When acetic acid adsorbed on α-cristobalite SiO2(101) with 4.9 single silanols per nm² (coverage 0.61 per nm², intact) is calculated with HSE06-D3//r²SCAN+rVV10 (remark: the same calculation in r2SCAN+rVV10 missed its lab check), the electronic adsorption energy ΔE_ads, exothermic negative is -0.90 eV.
When AlMe2F adsorbed on hydroxylated α-Al2O3(0001), with 15.3 bridging OH per nm² (coverage 0.73 per nm², intact) is calculated with rev-vdW-DF2//r²SCAN+rVV10 (remark: not checked against measurements; counts from the monomer, though the vapour can be largely dimers), the electronic adsorption energy ΔE_ads, exothermic negative is -1.80 eV.
When Hf(NEtMe)4 adsorbed on Si(100)-(2×1), with one Cl on each dimer atom (coverage 0.42 per nm², intact) is calculated with HSE06-D3//r²SCAN+rVV10 (remark: not checked against measurements; the gap nearly closes, so it's sensitive to the cell and method), the electronic adsorption energy ΔE_ads, exothermic negative is -0.73 eV.
When HfCp(NMe2)3 adsorbed on amorphous HfO2 with 6.7 OH per nm² (coverage 0.84 per nm², intact) is calculated with RPBE-D3//r²SCAN+rVV10 (remark: not checked against measurements; one small patch, and a learned potential made the glass; at best metastable, as a reacted form is lower in r2SCAN+rVV10; a bond of the surface opens), the electronic adsorption energy ΔE_ads, exothermic negative is -1.27 eV.